Simulation summary

α-quartz SiO2(0001) with 9.7 geminal silanols per nm², surface O atom (bonded to Si, and to Hf of the adsorbate; accepting an H bond from O; 0.4 Å above the adsorbate-free surface's top heavy atom) beside reacted HfCp(NMe2)3 (turned into C11H25HfN3 (with H2 from the slab, on O)), coverage 0.70 per nm² | r2SCAN+rVV10 (remark: other products may be lower) | O–Si bond length 1.66 Å | bond length between surface O and adsorbate Hf 2.02 Å | hydrogen-bond distance to the H of the donor O–H group 1.94 Å